Benchmark for 8-MnP4 (C2/c)

Density: calculated: DFT (r2SCAN) 4.11 g/cm³ | experiment: 4.09 g/cm³ (monoclinic, eight-layer stacking variant, directly measured density); 4.082 g/cm³ (monoclinic 8-layer (8L), 298 K, X-ray density)
Band gap: calculated: DFT (r2SCAN) 0.72 eV; hybrid DFT (HSE06) 1.65 eV | experiment: 0.28 eV (monoclinic 8-layer (8L), single crystal, thermal gap, twice the resistivity activation energy, resistivity vs temperature)